Simulation summary

crystal, symmetry, case, method, remark, result
orthorhombic La3Pd4Zn4, "Immm, orthorhombic", r2SCAN-optimized geometry with lattice parameters a < b < c, r²SCAN with spin–orbit coupling, -, "(ρ₀λ)_a, constant mean free path 13.0 ×10⁻¹⁶ Ω m²; product of bulk resistivity and electron mean free path for current along b, with constant mean free path 19.8 ×10⁻¹⁶ Ω m²; ρλ along the c axis at constant λ 26.2 ×10⁻¹⁶ Ω m²; resistivity scaling figure of merit ρλ (constant-λ approximation, from orientation-averaged σ) 18.1 ×10⁻¹⁶ Ω m²"
tetragonal PtHg, "P4/mmm, tetragonal", cell and coordinates from the r²SCAN meta-GGA, GGA-PBEsol, -, "(ρ₀λ)_a, constant mean free path 15.0 ×10⁻¹⁶ Ω m²; ρλ along the c axis at constant λ 8.68 ×10⁻¹⁶ Ω m²; resistivity scaling figure of merit ρλ (constant-λ approximation, from orientation-averaged σ) 12.1 ×10⁻¹⁶ Ω m²"
C40 tantalum disilicide, -, -, TASK, not checked against measurements, "(ρ₀λ)_a, constant mean free path 19.2 ×10⁻¹⁶ Ω m²; ρλ along the c axis at constant λ 20.7 ×10⁻¹⁶ Ω m²; orientation-averaged ρ₀λ figure of merit in the constant-mean-free-path approximation 19.7 ×10⁻¹⁶ Ω m²"
AlB2-type scandium diboride, -, cell and coordinates from the r²SCAN meta-GGA, HSE, -, "(ρ₀λ)_a, constant mean free path 11.0 ×10⁻¹⁶ Ω m²; ρλ along the c axis at constant λ 12.6 ×10⁻¹⁶ Ω m²; resistivity scaling figure of merit ρλ (constant-λ approximation, from orientation-averaged σ) 11.5 ×10⁻¹⁶ Ω m²"
hexagonal Zr2NiP2, "P63/mmc, hexagonal", cell and coordinates from the r²SCAN meta-GGA, LAK, -, "(ρ₀λ)_a, constant mean free path 42.5 ×10⁻¹⁶ Ω m²; ρλ along the c axis at constant λ 49.0 ×10⁻¹⁶ Ω m²; resistivity scaling figure of merit ρλ (constant-λ approximation, from orientation-averaged σ) 44.5 ×10⁻¹⁶ Ω m²"
NiAs-type RhBi, -, cell and coordinates from the r²SCAN meta-GGA, HSE, the lattice has imaginary phonons at 295 K in one or more functionals, "(ρ₀λ)_a, constant mean free path 8.54 ×10⁻¹⁶ Ω m²; ρλ along the c axis at constant λ 14.0 ×10⁻¹⁶ Ω m²; resistivity scaling figure of merit ρλ (constant-λ approximation, from orientation-averaged σ) 9.82 ×10⁻¹⁶ Ω m²"
TaNi3, Pmmn, "r2SCAN structure, axes a < c < b", r²SCAN, -, "(ρ₀λ)_a, constant mean free path 12.0 ×10⁻¹⁶ Ω m²; product of bulk resistivity and electron mean free path for current along b, with constant mean free path 10.1 ×10⁻¹⁶ Ω m²; ρλ along the c axis at constant λ 25.0 ×10⁻¹⁶ Ω m²; resistivity scaling figure of merit ρλ (constant-λ approximation, from orientation-averaged σ) 13.5 ×10⁻¹⁶ Ω m²"
tetragonal Zr2Al, "I4/mcm, tetragonal", cell and coordinates from the r²SCAN meta-GGA, HSE, -, "(ρ₀λ)_a, constant mean free path 17.1 ×10⁻¹⁶ Ω m²; ρλ along the c axis at constant λ 10.2 ×10⁻¹⁶ Ω m²; resistivity scaling figure of merit ρλ (constant-λ approximation, from orientation-averaged σ) 13.9 ×10⁻¹⁶ Ω m²"
A15 Nb3Ga, -, cell and coordinates from the r²SCAN meta-GGA, LAK, the lattice has imaginary phonons at 295 K in one or more functionals, ρ₀λ product (constant mean free path approximation) 7.61 ×10⁻¹⁶ Ω m²
AuBe5-type LuCu5, -, cell and coordinates from the r²SCAN meta-GGA, LAK, -, ρ₀λ product (constant mean free path approximation) 13.3 ×10⁻¹⁶ Ω m²
LiAg2Al, Fm-3m, r2SCAN structure, LAK, -, ρ₀λ product (constant mean free path approximation) 8.74 ×10⁻¹⁶ Ω m²
cubic Li2AuGa, "F-43m, cubic", -, HSE, not checked against measurements, ρ₀λ product (constant mean free path approximation) 8.90 ×10⁻¹⁶ Ω m²
L12 TiRh3, -, cell and coordinates from the r²SCAN meta-GGA, r²SCAN, -, ρ₀λ product (constant mean free path approximation) 7.11 ×10⁻¹⁶ Ω m²
cubic Pd5Cu5B2, "F-43m, cubic", cell and coordinates from the r²SCAN meta-GGA, LAK, -, ρ₀λ product (constant mean free path approximation) 23.0 ×10⁻¹⁶ Ω m²
tetragonal YCu2Si2, "I4/mmm, tetragonal", -, RPBE, not checked against measurements, "(ρ₀λ)_a, constant mean free path 17.7 ×10⁻¹⁶ Ω m²; ρλ along the c axis at constant λ 14.6 ×10⁻¹⁶ Ω m²; orientation-averaged ρ₀λ figure of merit in the constant-mean-free-path approximation 16.5 ×10⁻¹⁶ Ω m²"
orthorhombic Y2Ir3Si5, "Ibam, orthorhombic", "r²SCAN geometry, c < a < b setting", LAK, -, "(ρ₀λ)_a, constant mean free path 35.6 ×10⁻¹⁶ Ω m²; product of bulk resistivity and electron mean free path for current along b, with constant mean free path 31.0 ×10⁻¹⁶ Ω m²; ρλ along the c axis at constant λ 23.6 ×10⁻¹⁶ Ω m²; resistivity scaling figure of merit ρλ (constant-λ approximation, from orientation-averaged σ) 29.2 ×10⁻¹⁶ Ω m²"
tetragonal CaNi2P2, "I4/mmm, tetragonal", cell and coordinates from the r²SCAN meta-GGA, GGA-PBEsol, -, "(ρ₀λ)_a, constant mean free path 13.8 ×10⁻¹⁶ Ω m²; ρλ along the c axis at constant λ 9.96 ×10⁻¹⁶ Ω m²; resistivity scaling figure of merit ρλ (constant-λ approximation, from orientation-averaged σ) 12.2 ×10⁻¹⁶ Ω m²"
tetragonal LaAuBi2, "P4/nmm, tetragonal", cell and coordinates from the r²SCAN meta-GGA, HSE, "without dispersion, so weakly bound layers or chains may lie too far apart", "(ρ₀λ)_a, constant mean free path 18.0 ×10⁻¹⁶ Ω m²; ρλ along the c axis at constant λ 38.0 ×10⁻¹⁶ Ω m²; resistivity scaling figure of merit ρλ (constant-λ approximation, from orientation-averaged σ) 21.8 ×10⁻¹⁶ Ω m²"
tetragonal KIn4, "I4/mmm, tetragonal", cell and coordinates from the r²SCAN meta-GGA, LAK, -, "(ρ₀λ)_a, constant mean free path 17.8 ×10⁻¹⁶ Ω m²; ρλ along the c axis at constant λ 74.9 ×10⁻¹⁶ Ω m²; resistivity scaling figure of merit ρλ (constant-λ approximation, from orientation-averaged σ) 23.8 ×10⁻¹⁶ Ω m²"
SrPtIn, Pnma, "r2SCAN structure, axes b < a < c", GGA-PBEsol, -, "(ρ₀λ)_a, constant mean free path 21.8 ×10⁻¹⁶ Ω m²; product of bulk resistivity and electron mean free path for current along b, with constant mean free path 12.5 ×10⁻¹⁶ Ω m²; ρλ along the c axis at constant λ 26.8 ×10⁻¹⁶ Ω m²; resistivity scaling figure of merit ρλ (constant-λ approximation, from orientation-averaged σ) 18.4 ×10⁻¹⁶ Ω m²"
tetragonal ditungsten nitride (W2N), "I41/amd, tetragonal", cell and coordinates from the r²SCAN meta-GGA, r²SCAN, the lattice has imaginary phonons at 295 K in one or more functionals, "(ρ₀λ)_a, constant mean free path 8.14 ×10⁻¹⁶ Ω m²; ρλ along the c axis at constant λ 10.5 ×10⁻¹⁶ Ω m²; resistivity scaling figure of merit ρλ (constant-λ approximation, from orientation-averaged σ) 8.80 ×10⁻¹⁶ Ω m²"
orthorhombic YPd2Si, "Pnma, orthorhombic", "DFT structure at the r2SCAN level, a axis longest and c shortest", LAK, -, "(ρ₀λ)_a, constant mean free path 30.4 ×10⁻¹⁶ Ω m²; product of bulk resistivity and electron mean free path for current along b, with constant mean free path 18.9 ×10⁻¹⁶ Ω m²; ρλ along the c axis at constant λ 52.8 ×10⁻¹⁶ Ω m²; resistivity scaling figure of merit ρλ (constant-λ approximation, from orientation-averaged σ) 28.7 ×10⁻¹⁶ Ω m²"
L12 scandium trialuminide, -, -, GGA-PBEsol, not checked against measurements, ρ₀λ product (constant mean free path approximation) 13.1 ×10⁻¹⁶ Ω m²
tetragonal Ta2Se, "P4/nmm, tetragonal", cell and coordinates from the r²SCAN meta-GGA, LAK, "without dispersion, so weakly bound layers or chains may lie too far apart", "(ρ₀λ)_a, constant mean free path 17.8 ×10⁻¹⁶ Ω m²; ρλ along the c axis at constant λ 41.4 ×10⁻¹⁶ Ω m²; resistivity scaling figure of merit ρλ (constant-λ approximation, from orientation-averaged σ) 22.0 ×10⁻¹⁶ Ω m²"